formula, space group, method, result
IrPd2Pt6, C2/m, r²SCAN, magnetic transition temperature (MFA) 79 K; Weiss temperature 71 K
PtRb₂SeS, "Imm2, #44", r²SCAN+rVV10 shifted to the HSE06 gap, computed optical absorption onset relative to Eg 0.70 eV; photon energy at which the direct absorption coefficient reaches 10 μm⁻¹ 3.32 eV; coefficient of direct absorption for 589 nm light 0.00 per μm; maximum theoretical PV efficiency for a 0.5-micrometer-thick absorber (direct absorption only) 3.7 %